Calculated properties

At the DFT-r2SCAN level, TiNb2Mo3 (Cmmm) shows a ρ(300 K) of 13.5 uOhm cm.
According to DFT-PBEsol, Zr2PdIn (P4/mmm) has a DOS near EF (about ±0.2 eV) of 0.802 states/eV per atom, a ⟨vF⟩ of 3.702 10⁵ m/s, a Voigt–Reuss–Hill shear modulus of 46.79 GPa, a VRH-averaged elastic modulus E of 124.2 GPa, a C11 of 155.2 GPa and a C12 of 88.42 GPa.
At the HSEsol level, MgHgO2 (R-3m) (at 4 GPa) shows an atomic volume of 12.6 Å3/atom.
According to DFT-r2SCAN, NbNi6Si (P-6m2) has a DOS near EF (about ±0.2 eV) of 0.386 states/eV per atom.
According to rigid-ion Morse (force field), Mg4SiGeO8 (F-43m) has a bulk modulus B0 of 174 GPa.
At the PET-OMAD-S+D3(BJ) (machine-learned potential) level, Mg2GeSiN4 (I-4) shows a lowest optical-branch frequency at the BZ center (negative for an imaginary mode) of 264.1 cm^-1.
At the PET-OMAD-S (machine-learned potential) level, B2 CoGa (Pm-3m) (uniaxially strained by -1% along [001]) shows a lowest optical-branch frequency at the BZ center (negative for an imaginary mode) of 236.5 cm^-1.
At the GLLB-SC level, SiGe (Pmma) (at 1 GPa) shows a computed minimum direct band gap of 0.849 eV.
At the LAK level, Sc3HfSb2C2 (P3m1) shows a formation energy from the elements of -0.76 eV/atom.
According to DFT-PBEsol, VRuCu2 (P4/mmm) has an atomic volume of 12.2 Å3/atom.
According to optB86b-vdW, In2Al2PAs3 (R3m) (remark: doubtful: it includes the strain energy of another functional's geometry) has a formation energy from the elements of -0.33 eV/atom.
According to MACE-MPA-0 (machine-learned potential), RbScCdBr6 (P312) has a formation energy from the elements of -1.64 eV/atom.